Computed values

Q: What does DFT-PBEsol give for the (10-10) surface of hexagonal Y3IrPd2Al3 [P-62m] (thickness t = 6.0 Å)?
A: The vacuum work function is 3.0 eV.

Task: estimate the DFT-PBEsol result for a (110) film of Y5Te (thickness of about 13 Å, with substitution of the outermost Y by La).
Answer: vacuum work function 2.9 eV

Task: estimate the DFT-PBEsol result for the (001) surface of orthorhombic AgAsS [Pnma] (thickness t = 5.9 Å) (remark: doubtful).
Answer: vacuum work function 4.6 eV

Q: What does r²SCAN+SOC give for the (110) surface of tetragonal NbW2Ge2Si4 [I4mm] (thickness t = 6.9 Å)?
A: The vacuum work function is 4.3 eV.

Task: estimate the hybrid DFT (HSE06) result for a (110) film of HgTl (thickness of about 11 Å, with substitution of the outermost Hg by Mg).
Answer: vacuum work function 3.7 eV

Q: What does DFT (LDA) give for the (110) surface of orthorhombic Zr2Ni2In [Cmmm] (thickness t = 15.0 Å)?
A: The vacuum work function is 3.9 eV.

Q: What does DFT (r2SCAN) give for the (10-10) surface of MgIr2 [P63/mmc] (4.5 Å film)?
A: The vacuum work function is 4.3 eV.

Task: estimate the HISS result for the (010) surface of CoCu4Al5 [C2/m] (6.0 Å film).
Answer: vacuum work function 4.7 eV

Q: What does DFT (r2SCAN) give for the (101) surface of monoclinic Ba5Mg4In4 [C2/m] (thickness t = 14.1 Å)?
A: The vacuum work function is 2.5 eV.

Task: estimate the AM05 result for the (110) surface of cubic CuPtSb [F-43m] (thickness t = 12.9 Å).
Answer: vacuum work function 4.6 eV

Task: estimate the r²SCAN+rVV10 result for the (100) surface of tetragonal ScNbSi [P4/nmm] (thickness t = 9.6 Å).
Answer: vacuum work function 3.8 eV

Task: estimate the DFT-PBEsol result for the (100) surface of orthorhombic BaMnN3 [Cmcm] (thickness t = 4.2 Å).
Answer: vacuum work function 2.4 eV

Q: What does hybrid DFT (HSE06) give for the (001) surface of Pt2Cu [Pnma] (4.1 Å film)?
A: The vacuum work function is 5.1 eV.

Q: What does hybrid DFT (HSE06) give for the (001) surface of Ti3V2N4 [C2/m] (12.4 Å film)?
A: The vacuum work function is 3.9 eV.

Task: estimate the vdW-DF-cx result for the (100) surface of HfCuGe2 [P4/nmm] (9.4 Å film).
Answer: vacuum work function 4.4 eV

Q: What does r²SCAN+D3(BJ)-ATM give for the (010) surface of monoclinic Zr2Ti3Ge4 [P2_1/c] (thickness t = 6.9 Å)?
A: The vacuum work function is 3.3 eV.

Q: What does hybrid DFT (HSE06) give for the (001) surface of Co2Al3 [I4/mmm] (14.1 Å film)?
A: The vacuum work function is 3.7 eV.

Task: estimate the r²SCAN+SOC result for the (110) surface of Ba2SrCa [F-43m] (9.9 Å film).
Answer: vacuum work function 2.5 eV

Q: What does r²SCAN+SOC give for the (110) surface of tetragonal RhAl8 [I4/mmm] (thickness t = 11.9 Å)?
A: The vacuum work function is 4.6 eV.

Q: What does r²SCAN+rVV10 give for the (10-10) surface of hexagonal Sr2RuGa3 [P6_3/mmc] (thickness t = 14.9 Å)?
A: The vacuum work function is 2.3 eV.

Task: estimate the DFT-PBEsol result for the (110) surface of tetragonal Fe3Co3Ni [I4mm] (thickness t = 6.9 Å).
Answer: vacuum work function 4.7 eV

Task: estimate the AM05 result for the (100) surface of tetragonal Cs2RbNbOF5 [I4mm] (thickness t = 9.9 Å).
Answer: vacuum work function 0.9 eV

Task: estimate the DFT-PBEsol result for a (010) film of AuAg4Sn (around 9 Å in thickness, indices relative to the ordered structure's axes, outermost Sn exchanged for Ga).
Answer: vacuum work function 4.3 eV

Q: What does optPBE-vdW give for a (001) film of SrMgZn (around 8 Å in thickness, indices relative to the ordered structure's axes, outermost Sr exchanged for Ba)?
A: The vacuum work function is 2.5 eV.

Q: What does DFT-PBEsol give for the (10-10) surface of rhombohedral AuCoS2 [R-3m] (thickness t = 5.7 Å)?
A: The vacuum work function is 5.2 eV.

Q: What does hybrid DFT (HSE06) give for the (010) surface of TiW2NbO8 [Cmm2] (10.3 Å film)?
A: The vacuum work function is 4.0 eV.

Task: estimate the DFT-PBEsol result for the (100) surface of tetragonal TiNb4Ge3 [I4/mcm] (thickness t = 10.1 Å).
Answer: vacuum work function 4.4 eV

Task: estimate the DFT (r2SCAN) result for the (10-10) surface of hexagonal Ti3Ni3GeSi2 [P-62m] (thickness t = 21.0 Å).
Answer: vacuum work function 3.6 eV

Q: What does DFT (r2SCAN) give for the (110) surface of orthorhombic Hf3ZnO [Cmcm] (thickness t = 9.6 Å)?
A: The vacuum work function is 3.7 eV.

Q: What does DFT-PBEsol give for the (110) surface of Heusler TiCo2Al [Fm-3m] (thickness t = 8.1 Å)?
A: The vacuum work function is 4.5 eV.

Task: estimate the r²SCAN+SOC result for the (110) surface of cubic BaPdGe [P2_13] (thickness t = 14.3 Å).
Answer: vacuum work function 2.3 eV

Q: What does DFT-PBEsol give for Pb on the Ga site (Pb_Ga) in a sheet of In3GaSe3S (1-in-4 replacement)?
A: The vacuum work function is 5.0 eV.